## thermal ALD of Ni on Ni(111) from NiCp2, then HI, then H2, doses: 10 Pa for 2 s then 100 Pa for 10 s then 100 Pa for 10 s, with 5 s purges
a mean-field microkinetic model on r2SCAN+rVV10//rev-vdW-DF2 (worse than guessing on published processes) results
remark: this model missed its lab check; the model has no sink for the precursor's carbon, so any that stays limits growth; the window has gaps
minimum ALD-window substrate temperature (50–400 °C scanned): 75 °C